Simulation summary

BaInRhSn (#160) / r²SCAN / phonon-limited basal-plane resistivity at 300 K 41.69 μΩ-cm / phonon resistivity ρph parallel to c at T = 300 K 104.3 μΩ-cm / electron-phonon coupling strength λ 0.730 / mean free path le of conduction electrons at 300 K 4.009 nm
HfN (P63/mmc) / r²SCAN / phonon-limited basal-plane resistivity at 300 K 31.95 μΩ-cm / phonon resistivity ρph parallel to c at T = 300 K 8.803 μΩ-cm / electron-phonon coupling strength λ 0.427 / mean free path le of conduction electrons at 300 K 8.380 nm [lab value: HfN (fcc, Fm-3m): resistivity = 33 μΩ cm; HfN (rock-salt, Fm-3m): resistivity = 33 μΩ cm (bulk, approximate)]
Sc3Zr (#187) / GGA-PBEsol (remark: doubtful) / phonon-limited basal-plane resistivity at 300 K 125.3 μΩ-cm / phonon resistivity ρph parallel to c at T = 300 K 54.98 μΩ-cm / electron-phonon coupling strength λ 0.924 / mean free path le of conduction electrons at 300 K 1.335 nm
TaW3 (#123) / r²SCAN / phonon-limited basal-plane resistivity at 300 K 4.087 μΩ-cm / phonon resistivity ρph parallel to c at T = 300 K 4.107 μΩ-cm / electron-phonon coupling strength λ 0.176 / mean free path le of conduction electrons at 300 K 26.53 nm
InMoNi6 (#123) / r²SCAN / phonon-limited basal-plane resistivity at 300 K 42.61 μΩ-cm / phonon resistivity ρph parallel to c at T = 300 K 53.17 μΩ-cm / electron-phonon coupling strength λ 0.286 / mean free path le of conduction electrons at 300 K 3.973 nm
CuNi2Si (P4/mmm) / GGA-PBEsol / phonon-limited basal-plane resistivity at 300 K 13.90 μΩ-cm / phonon resistivity ρph parallel to c at T = 300 K 7.825 μΩ-cm / electron-phonon coupling strength λ 0.290 / mean free path le of conduction electrons at 300 K 8.061 nm
HfTaC2 (R-3m) / r²SCAN / phonon-limited basal-plane resistivity at 300 K 17.35 μΩ-cm / phonon resistivity ρph parallel to c at T = 300 K 15.65 μΩ-cm / electron-phonon coupling strength λ 0.587 / mean free path le of conduction electrons at 300 K 6.263 nm
Cu4HfSc (#123), at the lattice parameters of ScHfAu4 / r²SCAN / phonon-limited basal-plane resistivity at 300 K 33.72 μΩ-cm / phonon resistivity ρph parallel to c at T = 300 K 71.09 μΩ-cm / electron-phonon coupling strength λ 0.359 / mean free path le of conduction electrons at 300 K 7.140 nm
CuMgSi2Sr (#119), at the lattice parameters of SrMgAuSi2 / r²SCAN / phonon-limited basal-plane resistivity at 300 K 14.10 μΩ-cm / phonon resistivity ρph parallel to c at T = 300 K 16.45 μΩ-cm / electron-phonon coupling strength λ 0.230 / mean free path le of conduction electrons at 300 K 15.06 nm
ScTe (scandium monotelluride) (#187) / GGA-PBEsol / phonon-limited basal-plane resistivity at 300 K 37.14 μΩ-cm / phonon resistivity ρph parallel to c at T = 300 K 46.38 μΩ-cm / electron-phonon coupling strength λ 0.398 / mean free path le of conduction electrons at 300 K 3.288 nm
Sc3Ru2Cu (P4/mmm), on the lattice of Ti3Ru2Cu / r²SCAN / phonon-limited basal-plane resistivity at 300 K 7.986 μΩ-cm / phonon resistivity ρph parallel to c at T = 300 K 6.648 μΩ-cm / electron-phonon coupling strength λ 0.217 / mean free path le of conduction electrons at 300 K 15.23 nm
YAgCu (I4mm) / r²SCAN / phonon-limited basal-plane resistivity at 300 K 13.24 μΩ-cm / phonon resistivity ρph parallel to c at T = 300 K 15.82 μΩ-cm / electron-phonon coupling strength λ 0.249 / mean free path le of conduction electrons at 300 K 11.56 nm
NY3 (#167) / GGA-PBEsol / phonon-limited basal-plane resistivity at 300 K 97.73 μΩ-cm / phonon resistivity ρph parallel to c at T = 300 K 45.19 μΩ-cm / electron-phonon coupling strength λ 0.563 / mean free path le of conduction electrons at 300 K 2.447 nm
MgZr4Zn (P4/mmm) / r²SCAN / phonon-limited basal-plane resistivity at 300 K 57.82 μΩ-cm / phonon resistivity ρph parallel to c at T = 300 K 92.36 μΩ-cm / electron-phonon coupling strength λ 0.591 / mean free path le of conduction electrons at 300 K 2.656 nm
CdPt3 (#123) / r²SCAN / phonon-limited basal-plane resistivity at 300 K 11.65 μΩ-cm / phonon resistivity ρph parallel to c at T = 300 K 32.38 μΩ-cm / electron-phonon coupling strength λ 0.534 / mean free path le of conduction electrons at 300 K 7.375 nm
Ti3RuAl3Sn2 (P-62m) / r²SCAN / phonon-limited basal-plane resistivity at 300 K 98.37 μΩ-cm / phonon resistivity ρph parallel to c at T = 300 K 120.6 μΩ-cm / electron-phonon coupling strength λ 0.436 / mean free path le of conduction electrons at 300 K 2.783 nm
Zr3Cu2AuAl3 (P-62m) / r²SCAN (remark: doubtful) / phonon-limited basal-plane resistivity at 300 K 170.7 μΩ-cm / phonon resistivity ρph parallel to c at T = 300 K 82.52 μΩ-cm / electron-phonon coupling strength λ 0.304 / mean free path le of conduction electrons at 300 K 5.319 nm
Mo4Ti3 (#166) / r²SCAN / phonon-limited basal-plane resistivity at 300 K 46.44 μΩ-cm / phonon resistivity ρph parallel to c at T = 300 K 38.12 μΩ-cm / electron-phonon coupling strength λ 0.863 / mean free path le of conduction electrons at 300 K 2.290 nm
YCuSi (P4/nmm) / r²SCAN / phonon-limited basal-plane resistivity at 300 K 29.34 μΩ-cm / phonon resistivity ρph parallel to c at T = 300 K 60.67 μΩ-cm / electron-phonon coupling strength λ 0.243 / mean free path le of conduction electrons at 300 K 7.338 nm
Ni2Ga2Al (P-3m1) / r²SCAN / phonon-limited basal-plane resistivity at 300 K 5.622 μΩ-cm / phonon resistivity ρph parallel to c at T = 300 K 6.784 μΩ-cm / electron-phonon coupling strength λ 0.165 / mean free path le of conduction electrons at 300 K 24.05 nm
InPtRhZr (#119) / r²SCAN (remark: doubtful) / phonon-limited basal-plane resistivity at 300 K 45.25 μΩ-cm / phonon resistivity ρph parallel to c at T = 300 K 19.25 μΩ-cm / electron-phonon coupling strength λ 0.111 / mean free path le of conduction electrons at 300 K 17.88 nm
AlPd3 (#127) / GGA-PBEsol / phonon-limited basal-plane resistivity at 300 K 12.76 μΩ-cm / phonon resistivity ρph parallel to c at T = 300 K 11.40 μΩ-cm / electron-phonon coupling strength λ 0.225 / mean free path le of conduction electrons at 300 K 12.42 nm
AsOSc2 (#166) / r²SCAN / phonon-limited basal-plane resistivity at 300 K 103.8 μΩ-cm / phonon resistivity ρph parallel to c at T = 300 K 72.98 μΩ-cm / electron-phonon coupling strength λ 1.218 / mean free path le of conduction electrons at 300 K 1.750 nm
TaNbAu2 (P4/mmm) / r²SCAN / phonon-limited basal-plane resistivity at 300 K 12.32 μΩ-cm / phonon resistivity ρph parallel to c at T = 300 K 19.46 μΩ-cm / electron-phonon coupling strength λ 0.440 / mean free path le of conduction electrons at 300 K 7.075 nm
Ti6CO2 (P-31m) / r²SCAN (remark: doubtful) / phonon-limited basal-plane resistivity at 300 K 127.7 μΩ-cm / phonon resistivity ρph parallel to c at T = 300 K 121.4 μΩ-cm / electron-phonon coupling strength λ 0.995 / mean free path le of conduction electrons at 300 K 1.329 nm
Pd6SbSc (#123) / r²SCAN / phonon-limited basal-plane resistivity at 300 K 32.44 μΩ-cm / phonon resistivity ρph parallel to c at T = 300 K 41.45 μΩ-cm / electron-phonon coupling strength λ 0.345 / mean free path le of conduction electrons at 300 K 7.838 nm
AgMgPdSr (#160) / r²SCAN / phonon-limited basal-plane resistivity at 300 K 7.039 μΩ-cm / phonon resistivity ρph parallel to c at T = 300 K 15.96 μΩ-cm / electron-phonon coupling strength λ 0.203 / mean free path le of conduction electrons at 300 K 19.13 nm
Ti2RhC (P63/mmc), on the lattice of V2RhC / r²SCAN / phonon-limited basal-plane resistivity at 300 K 8.764 μΩ-cm / phonon resistivity ρph parallel to c at T = 300 K 20.29 μΩ-cm / electron-phonon coupling strength λ 0.220 / mean free path le of conduction electrons at 300 K 12.99 nm
InTa3 (#123), under uniaxial strain of +0.8% in the [001] direction / r²SCAN / phonon-limited basal-plane resistivity at 300 K 23.02 μΩ-cm / phonon resistivity ρph parallel to c at T = 300 K 50.48 μΩ-cm / electron-phonon coupling strength λ 0.347 / mean free path le of conduction electrons at 300 K 6.358 nm
Ta4V2C3 (P3m1), on the lattice of Ta4Nb2C3 / r²SCAN / phonon-limited basal-plane resistivity at 300 K 34.68 μΩ-cm / phonon resistivity ρph parallel to c at T = 300 K 32.56 μΩ-cm / electron-phonon coupling strength λ 0.233 / mean free path le of conduction electrons at 300 K 9.521 nm
GeLuTi (#129) / r²SCAN / phonon-limited basal-plane resistivity at 300 K 33.77 μΩ-cm / phonon resistivity ρph parallel to c at T = 300 K 82.32 μΩ-cm / electron-phonon coupling strength λ 0.249 / mean free path le of conduction electrons at 300 K 5.379 nm
SeZr2 (#194) / r²SCAN (remark: doubtful) / phonon-limited basal-plane resistivity at 300 K 92.68 μΩ-cm / phonon resistivity ρph parallel to c at T = 300 K 180.3 μΩ-cm / electron-phonon coupling strength λ 0.308 / mean free path le of conduction electrons at 300 K 3.686 nm